When perovskite-phase BaTiO₃ with Y occupying 3 of the Ba sites and Al occupying 3 of the Ti sites in 8 formula units (single quasirandom atomic arrangement, relaxed to σij = 0) is calculated with DFT (LDA) (remark: not checked against measurements), the ΔE vs. 0.625 BaTiO₃ (perovskite) + 0.375 YAlO₃ (perovskite) is 386.8 meV per formula unit.